{"formula": "Ge4 S1 Se3", "sg": "P-1", "case": "Nb_Ge, an ordered alloy, on the 2i site with 1 S + 2 Se neighbours at a mean 2.53 Å", "xc": "DD-RSH-CAM", "remark": "a charge may not be stable", "highest stable charge [e]": 2}
{"formula": "Si(OEt)4 adsorbed on fluorinated rutile TiO2(110), with 5.2 terminal F and 5.2 bridging F per nm²", "case": "coverage 0.87 per nm², intact", "xc": "RPBE-D3//r2SCAN+rVV10", "remark": "not checked against measurements; depends on the slab's thickness; the surface is metastable, as it has a lower form; a bond of the surface opens", "adsorption energy (negative if bound) [eV]": -1.66}
{"formula": "wurtzite GaN", "sg": "P63mc", "case": "(O_N–Sn_Ga) defect complex, in its lowest form at each charge", "xc": "DD-r2SCAN", "remark": "the pair may not be bound; not checked against measurements", "transition level above valence band (+2/0) [eV]": 2.72, "pressure coefficient of the transition level's height above the valence band (+2/0) [meV/GPa]": 5, "pressure coefficient of the transition level's depth below the conduction band (+2/0) [meV/GPa]": 32}
{"formula": "aqueous cleavage of the Si-O bond of Si(OSi(OH)3)2F-OSi(OH)3 (a cluster model of SiO2) by OH⁻", "case": "3 further explicit waters, etchant at 1 mol/L, associative path", "xc": "LC-ωPBE-D3(BJ)/SMD//B3LYP-D4", "remark": "this method missed its lab check; in ωB97M-V/SMD it lies below a neighboring minimum, so is no barrier from that side", "Gibbs energy of the second transition state relative to the separated reactants (H transfer, 25 °C) [kJ/mol]": 0.7}
{"formula": "surface-hydroxylated α-Al2O3(0001) with bridge-bonded OH at an areal density of 15.3 nm⁻²", "case": "band of the Al-O stretch of OH bonded to two Al (the higher in wavenumber of 2 such; 3 modes per cell) at the reacting site after the step O-H* + Hf(MeCp)2Me(OMe) → O-Hf(MeCp)2(OMe)* + CH4, 1.4 nm² cell", "xc": "rev-vdW-DF2", "remark": "the product may have lower forms", "mean length of the stretching bonds [Å]": 1.800}
{"formula": "monoclinic HfO2", "sg": "P21/c", "case": "C on O's site next to a vacancy of O, on the O site with 4 Hf neighbours at a mean 2.20 Å and the O site with 3 Hf neighbours at a mean 2.08 Å, net spin 0 μB at charge +2 and 1 μB at charge +1, in a metastable form at charge +2", "xc": "DD-r2SCAN", "remark": "one charge is never the lowest (negative U); a lower electronic state was found; one vibration describes it poorly; the host also self-traps holes; such values missed their lab check", "emission width at 0 K (hole capture at charge +1) [eV]": 0.43}
{"formula": "wurtzite AlN", "case": "Ta_Al, charge 0, spin 1, about C3v symmetry, nucleus: Al with 4 N at 1.86 to 1.90 Å, 3.19 Å from the atom with the most spin, mean of 6 alike", "xc": "DFT-HSE06", "remark": "the isotropic part lacks core polarization", "isotropic ²⁷Al hyperfine coupling a [MHz]": 9.30, "axial ²⁷Al hyperfine coupling b (A∥ = a + 2b) [MHz]": 0.75}
{"formula": "Ga3AlP4", "sg": "P-43m", "case": "interstitial Mn, an ordered alloy, with the pure elements as reservoirs", "xc": "rev-vdW-DF2 with HSE06 band edges", "remark": "a lower state may be missing; not checked against measurements", "formation energy with Fermi level in mid gap [eV]": 2.18, "most stable charge with Fermi level in mid gap [e]": 1}